{"compound": "ZrFe4Si2", "space_group": "P42/mnm", "method": "HSE06", "density of states within about 0.4 eV of the Fermi level [states/eV per atom]": 0.368, "spin polarisation near the Fermi level [%]": -21.86, "largest spin moment on one atom [μB]": 2.938}
{"compound": "Mg4Pd9AuP4", "space_group": "Cmmm", "system": "middle pair", "method": "optPBE-vdW", "density of states within about 0.4 eV of the Fermi level [states/eV per atom]": 0.250}
{"compound": "Fe4PtPd", "space_group": "F-43m", "method": "HSE06", "density of states within about 0.4 eV of the Fermi level [states/eV per atom]": 0.369, "spin polarisation near the Fermi level [%]": -44.07, "largest spin moment on one atom [μB]": 3.140}
{"compound": "MgCd8", "space_group": "I4/mmm", "method": "PBEsol", "density of states within about 0.4 eV of the Fermi level [states/eV per atom]": 0.352}
{"compound": "Ba2MgAu4Zn3", "space_group": "P-4m2", "system": "neutral Zn vacancy (4-fold site), 30-atom cell", "method": "r2SCAN+D3(BJ)", "density of states within about 0.4 eV of the Fermi level [states/eV per atom]": 0.463}
{"compound": "Mg4ScZn5", "space_group": "P4/mmm", "system": "Vac_Zn^{×} defect (site 2 of 3), 40-atom supercell", "method": "r2SCAN", "density of states within about 0.4 eV of the Fermi level [states/eV per atom]": 0.395}
{"compound": "InGaNAs", "space_group": "Pmm2", "system": "Vac_N^{×} defect, 32-atom supercell", "method": "PBEsol", "density of states within about 0.4 eV of the Fermi level [states/eV per atom]": 0.176}
{"compound": "InAl5N3P3", "space_group": "P3m1", "method": "HSE06", "density of states within about 0.4 eV of the Fermi level [states/eV per atom]": 0.049}
{"compound": "ζ′-Au5Sn", "system": "Co_Sn defect, 1 in every 4 substituted", "method": "LDA", "remark": "doubtful", "density of states within about 0.4 eV of the Fermi level [states/eV per atom]": 0.473}
{"compound": "Nb4NiAs", "space_group": "P4/mcc", "method": "r2SCAN", "density of states within about 0.4 eV of the Fermi level [states/eV per atom]": 0.813}
{"compound": "MgCu2O3", "space_group": "Pmmn", "system": "P substituting for Mg, 12.5% P", "method": "r2SCAN", "density of states within about 0.4 eV of the Fermi level [states/eV per atom]": 0.428}
{"compound": "TaPt4", "space_group": "I4/m", "method": "r2SCAN", "density of states within about 0.4 eV of the Fermi level [states/eV per atom]": 0.933, "shear modulus (Hill average) [GPa]": 96.26, "Young's modulus (Hill average) [GPa]": 258.7, "elastic constant C11 [GPa]": 388.3, "elastic constant C12 [GPa]": 203.8, "elastic constant C13 [GPa]": 230.9}
{"compound": "Pt2PdF9", "space_group": "P321", "method": "HSE06", "remark": "doubtful: the run may have ended in a false, metastable or unconverged electronic or spin state", "density of states within about 0.4 eV of the Fermi level [states/eV per atom]": 0.338}
{"compound": "Pt2Sn3", "space_group": "R-3c", "system": "Bi_Sn defect, 1 in every 18 substituted", "method": "OFR2", "density of states within about 0.4 eV of the Fermi level [states/eV per atom]": 0.413}
{"compound": "Y3Pd2", "space_group": "R-3", "system": "Sc_Y defect (10-fold site), 1 in every 18 substituted", "method": "SG4", "density of states within about 0.4 eV of the Fermi level [states/eV per atom]": 1.020}
{"compound": "SrCaPt8B2", "space_group": "P6/mmm", "method": "HLE17", "density of states within about 0.4 eV of the Fermi level [states/eV per atom]": 0.380}
{"compound": "Sm2Ru2O7 pyrochlore", "system": "N_O defect (next to 4 Sm), 1 in every 28 substituted", "method": "PBEsol", "density of states within about 0.4 eV of the Fermi level [states/eV per atom]": 1.545, "spin polarisation near the Fermi level [%]": 67.78, "net spin moment of the cell [μB]": 36.18, "largest spin moment on one atom [μB]": 4.978}
{"compound": "copper tungstate", "space_group": "P21/c", "system": "Ta_W defect, 1 in every 4 substituted", "method": "PBEsol", "remark": "not the ground state; doubtful: the moment doesn't fit the electron count, so bands are partly filled on this k-mesh", "density of states within about 0.4 eV of the Fermi level [states/eV per atom]": 0.370, "spin polarisation near the Fermi level [%]": -4.56, "net spin moment of the cell [μB]": 2.791, "largest spin moment on one atom [μB]": 0.505}
{"compound": "Ti7TaC4", "space_group": "R3m", "method": "PBEsol", "density of states within about 0.4 eV of the Fermi level [states/eV per atom]": 0.569}
{"compound": "Nb3Se4", "space_group": "P63/m", "system": "P_Se defect (6-fold site), 1 in every 24 substituted", "method": "PBEsol", "density of states within about 0.4 eV of the Fermi level [states/eV per atom]": 0.421}
{"compound": "Zr3AlC2 MAX phase", "space_group": "P63/mmc", "system": "O_C defect, 1 in every 12 substituted", "method": "HSE06", "density of states within about 0.4 eV of the Fermi level [states/eV per atom]": 0.229}
{"compound": "La3Al2", "space_group": "P4/mbm", "system": "Sr substituting for La (6-fold site), 1 in 18", "method": "HSE06", "density of states within about 0.4 eV of the Fermi level [states/eV per atom]": 0.902}
{"compound": "W3SnS4Se4", "space_group": "Pm", "method": "r2SCAN+D3(BJ)", "density of states within about 0.4 eV of the Fermi level [states/eV per atom]": 0.206}
{"compound": "LaNiCu11", "space_group": "P-1", "method": "HSE06", "density of states within about 0.4 eV of the Fermi level [states/eV per atom]": 0.265}
{"compound": "HfNiCuIn", "space_group": "P-3m1", "system": "neutral Hf-on-Cu antisite, 32-atom cell", "method": "HSE06", "density of states within about 0.4 eV of the Fermi level [states/eV per atom]": 0.396}
{"compound": "Pd9Sn2Bi", "space_group": "P4/mmm", "system": "neutral Sn vacancy, 24-atom cell", "method": "PBEsol", "density of states within about 0.4 eV of the Fermi level [states/eV per atom]": 0.608}
{"compound": "HfZrNb2N4", "space_group": "P-6m2", "system": "Vac_Hf^{×} defect, 32-atom supercell", "method": "r2SCAN+D3(BJ)+SOC", "density of states within about 0.4 eV of the Fermi level [states/eV per atom]": 0.300}
{"compound": "Ca2Ag5Zn5", "space_group": "Pmmm", "method": "r2SCAN", "density of states within about 0.4 eV of the Fermi level [states/eV per atom]": 0.412}
{"compound": "ZrCu2Zn10", "space_group": "P-1", "system": "Au_Zn defect (10-fold site), 1 in every 20 substituted", "method": "LDA", "density of states within about 0.4 eV of the Fermi level [states/eV per atom]": 0.314}
{"compound": "TiNbW4N6", "space_group": "Pmm2", "method": "AM05", "density of states within about 0.4 eV of the Fermi level [states/eV per atom]": 0.405}
{"compound": "Ga7AlN6P2", "space_group": "P3m1", "system": "Al_i^{×} defect, 48-atom supercell", "method": "SG4", "density of states within about 0.4 eV of the Fermi level [states/eV per atom]": 0.077}
{"compound": "nickel monoaluminide", "space_group": "P-3m1", "method": "r2SCAN", "remark": "doubtful: a missing or small moment may come from starting with too little spin, or none", "density of states within about 0.4 eV of the Fermi level [states/eV per atom]": 1.049}